First-principles data

| formula | space group | case | functional | largest host-atom relaxation distance [Å] |
|---|---|---|---|---|
| NaBiZr₂O₆ | C2/m, monoclinic | neutral Na self-interstitial, supercell of 30 atoms | HSE06 | 1.721 |
| ordered Cd₀.₅Zn₀.₅S₀.₅Se₀.₅ | Pm, monoclinic | neutral Zn self-interstitial, supercell of 32 atoms | r²SCAN | 0.302 |
| Ir₇Zn | Fm-3m, cubic | neutral C interstitial, supercell of 32 atoms | r²SCAN | 0.089 |
| Sr4CaTe5 | I4/mmm | neutral Te interstitial, 30-atom cell | r²SCAN | 3.308 |
| Ge4Si3 | I-4m2 | neutral H interstitial, 28-atom cell | r²SCAN | 0.478 |
| NpSbSe | P4/nmm | neutral N interstitial, 24-atom cell | GGA-PBEsol | 0.404 |
| Hf₂ZrS₄Se₂ | P-3m1, trigonal | neutral Zr self-interstitial, supercell of 36 atoms | r²SCAN+D3(BJ) | 0.133 |
| Ru2GeSn | P4/mmm | neutral Ru-on-Sn antisite, 32-atom cell | r²SCAN | 0.140 |
| NaNpCO₅ | Pmn2₁, orthorhombic | neutral Na self-interstitial, supercell of 32 atoms | GGA-PBEsol | 0.198 |
| BeCdZn₂S₄ | R3m, rhombohedral | neutral Cu interstitial, supercell of 32 atoms | r²SCAN | 0.217 |
| YPt2Pd | P4/mmm | neutral Pd interstitial, 32-atom cell | r²SCAN | 0.799 |
| Zn₃S₂Se | P3m1, trigonal | neutral S self-interstitial, supercell of 24 atoms | r²SCAN | 1.369 |
| Na₄TiO₄ | P-1, triclinic | neutral O vacancy (site 2 of 4), supercell of 36 atoms | r²SCAN | 0.154 |
| HfCuGeSi | P4/nmm, tetragonal | neutral Hf self-interstitial, supercell of 32 atoms | r²SCAN | 0.557 |
| ScGe | Pnma, orthorhombic | neutral Ge self-interstitial, supercell of 32 atoms | r²SCAN | 0.501 |
| ordered InGaS₂.₅Se₀.₅ | C2, monoclinic | neutral S vacancy (site 2 of 3), supercell of 30 atoms | r²SCAN | 0.517 |